{"formula": "CsFe2HO4", "sg": "Ama2", "xc": "DFT (PBE)", "magnetic moment [Bohr magnetons per atom]": 0.00}
{"formula": "As2Au3Cs2", "sg": "P-3m1", "xc": "r2SCAN+rVV10", "magnetic moment [Bohr magnetons per atom]": 0.00}
{"formula": "MnP2W", "sg": "P6_3/mmc", "xc": "r2SCAN meta-GGA", "magnetic moment [Bohr magnetons per atom]": 0.00}
{"formula": "Ba2Sb2Sr", "sg": "P3m1", "xc": "r2SCAN meta-GGA", "magnetic moment [Bohr magnetons per atom]": 0.00}
{"formula": "kesterite-type copper zinc silicon selenide", "xc": "HSE06 hybrid DFT", "magnetic moment [Bohr magnetons per atom]": 0.00}
{"formula": "Ti4NH3", "sg": "Pm-3m", "xc": "DFT (PBE)", "magnetic moment [Bohr magnetons per atom]": 0.00}
{"formula": "Be4CoNb", "sg": "P-6m2", "xc": "r2SCAN meta-GGA", "magnetic moment [Bohr magnetons per atom]": 0.00}
{"formula": "monoclinic Cu2GeS3", "sg": "Cc", "xc": "HSEsol", "magnetic moment [Bohr magnetons per atom]": 0.00}
{"formula": "Br4Cl3Mo2Rb", "sg": "C2", "xc": "r2SCAN+rVV10", "magnetic moment [Bohr magnetons per atom]": 0.00}
{"formula": "1T'-TaTe2", "sg": "C2/m", "xc": "r2SCAN+rVV10", "magnetic moment [Bohr magnetons per atom]": 0.00}
{"formula": "AgCs3S", "sg": "Pm-3m", "xc": "DFT (PBE)", "magnetic moment [Bohr magnetons per atom]": 0.00}
{"formula": "CoO2Rb", "sg": "Cmcm", "xc": "r2SCAN meta-GGA", "magnetic moment [Bohr magnetons per atom]": 0.00}
{"formula": "ordered MnCo2Sn0.5Si0.5", "sg": "P4/mmm", "xc": "DFT (PBE)", "magnetic moment [Bohr magnetons per atom]": 1.25}
{"formula": "Ag2I4Sr", "sg": "R3m", "xc": "r2SCAN+rVV10", "magnetic moment [Bohr magnetons per atom]": 0.00}
{"formula": "Fe2CoZnC", "sg": "P4/mmm", "xc": "DFT (PBE)", "magnetic moment [Bohr magnetons per atom]": 0.65}
{"formula": "terbium(III) oxide (Tb2O3)", "sg": "P-3m1", "xc": "r2SCAN meta-GGA", "remark": "4f moments left out", "magnetic moment [Bohr magnetons per atom]": 0.00}